Calculated properties

When a neutral nickel-site vacancy (site 2 of 4) in Ni<sub>4</sub>CoTi<sub>3</sub>Si<sub>4</sub> [Pm] (supercell size: 24 atoms, reference: pure elements) is calculated with r2SCAN (remark: doubtful: it includes the strain energy of another functional's geometry), the defect formation energy is 2.37 eV. When a neutral carbon-site vacancy (site 1 of 5) in C<sub>5</sub>Si [P3m1] (+0.75% biaxial strain in the (0001) plane (cubic {111}), 54-atom supercell, Si-rich conditions) is calculated with PBE (remark: doubtful: it includes the strain energy of another functional's geometry), the defect formation energy is 0.88 eV. We ran PBE on a neutral silicon-site vacancy (site 1 of 2) in ordered Ge<sub>0.25</sub>Si<sub>0.75</sub>O<sub>2</sub> [C2/m] (supercell size: 36 atoms, reference: pure elements) (remark: doubtful: it includes the strain energy of another functional's geometry) and found that its defect formation energy is 13.79 eV. When a neutral Ca-on-Hf antisite in CaMgHf2P4 [P4/mmm] (64-atom cell, from the pure elements) is calculated with r²SCAN+D3(BJ) (remark: doubtful), the defect formation energy is 0.83 eV. When a neutral sulfur-on-selenium antisite defect in ordered ZnTe<sub>0.25</sub>Se<sub>0.5</sub>S<sub>0.25</sub> [P-42m] (supercell size: 32 atoms, reference: pure elements) is calculated with PBE (remark: doubtful: it includes the strain energy of another functional's geometry), the defect formation energy is -0.31 eV. When a neutral selenium-site vacancy in a sheet of ordered In<sub>0.5</sub>Ga<sub>0.5</sub>S<sub>0.5</sub>Se<sub>0.5</sub> (supercell size: 36 atoms, reference: pure elements) is calculated with SevenNet-l3i5+D3(BJ) (machine-learned potential), the defect formation energy is 2.34 eV. We ran MACE-MPA-0 (machine-learned potential) on a neutral antimony-site vacancy in InGa<sub>2</sub>SbBi<sub>2</sub> [P3m1] (supercell size: 24 atoms, reference: pure elements) and found that its defect formation energy is 1.37 eV. We ran MACE-MPA-0 (machine-learned potential) on a neutral H interstitial in SnGeSi2O8 [Imm2] (36-atom cell, from the pure elements) and found that its defect formation energy is 0.47 eV.